First-principles data

r²SCAN run on PtZn₄ intermetallic (Cmcm, No. 63) finished: majority-minus-minority spin polarisation of the current = 0.00 %, lowest Drude plasma frequency in any crystal direction = 4.81 eV, ωp (maximum over directions) = 7.42 eV, resistivity–mean free path product = 12.8 10⁻¹⁶ Ω m², ρ × λ (best axis) = 9.7 10⁻¹⁶ Ω m², worst-axis ρλ product = 18.9 10⁻¹⁶ Ω m²
r²SCAN run on As₂Te (P3̄m1, No. 164) finished: majority-minus-minority spin polarisation of the current = 0.00 %, lowest Drude plasma frequency in any crystal direction = 10.67 eV, ωp (maximum over directions) = 10.77 eV, resistivity–mean free path product = 6.6 10⁻¹⁶ Ω m², ρ × λ (best axis) = 6.5 10⁻¹⁶ Ω m², worst-axis ρλ product = 6.7 10⁻¹⁶ Ω m²
r²SCAN run on SbPo₂Te₂ (R3̄m, No. 166) finished: majority-minus-minority spin polarisation of the current = 0.00 %, lowest Drude plasma frequency in any crystal direction = 6.02 eV, ωp (maximum over directions) = 7.76 eV, resistivity–mean free path product = 11.2 10⁻¹⁶ Ω m², ρ × λ (best axis) = 9.9 10⁻¹⁶ Ω m², worst-axis ρλ product = 15.1 10⁻¹⁶ Ω m²
r²SCAN run on PtAu₄ intermetallic (I4/m, No. 87) finished: majority-minus-minority spin polarisation of the current = 0.00 %, lowest Drude plasma frequency in any crystal direction = 7.07 eV, ωp (maximum over directions) = 7.29 eV, resistivity–mean free path product = 10.2 10⁻¹⁶ Ω m², ρ × λ (best axis) = 10.0 10⁻¹⁶ Ω m², worst-axis ρλ product = 10.7 10⁻¹⁶ Ω m²
r2SCAN+rVV10 run on sodium tin sulfide NaSnS₂ (R3̄m, No. 166) finished: majority-minus-minority spin polarisation of the current = 0.00 %, root mean square Fermi velocity = 3.77 10⁵ m/s, lowest Drude plasma frequency in any crystal direction = 2.10 eV, resistivity–mean free path product = 20.7 10⁻¹⁶ Ω m², ρ × λ (best axis) = 16.8 10⁻¹⁶ Ω m², worst-axis ρλ product = 38.3 10⁻¹⁶ Ω m²
r²SCAN run on barium bismuth oxide Ba₈Bi₁₀O₂₇ (R3̄, No. 148) finished: majority-minus-minority spin polarisation of the current = 0.00 %, lowest Drude plasma frequency in any crystal direction = 1.05 eV, ωp (maximum over directions) = 1.10 eV, resistivity–mean free path product = 150.4 10⁻¹⁶ Ω m², ρ × λ (best axis) = 146.3 10⁻¹⁶ Ω m², worst-axis ρλ product = 159.4 10⁻¹⁶ Ω m²
r2SCAN+rVV10 run on yttrium palladium silicide YPdSi₂ (Cmcm, No. 63) finished: majority-minus-minority spin polarisation of the current = 0.00 %, root mean square Fermi velocity = 4.95 10⁵ m/s, lowest Drude plasma frequency in any crystal direction = 3.86 eV, resistivity–mean free path product = 16.2 10⁻¹⁶ Ω m², ρ × λ (best axis) = 15.2 10⁻¹⁶ Ω m², worst-axis ρλ product = 16.9 10⁻¹⁶ Ω m²
r²SCAN run on Ge₂SbTe₄ (R3̄m, No. 166) finished: majority-minus-minority spin polarisation of the current = 0.00 %, lowest Drude plasma frequency in any crystal direction = 3.08 eV, ωp (maximum over directions) = 3.79 eV, resistivity–mean free path product = 22.5 10⁻¹⁶ Ω m², ρ × λ (best axis) = 20.2 10⁻¹⁶ Ω m², worst-axis ρλ product = 29.0 10⁻¹⁶ Ω m²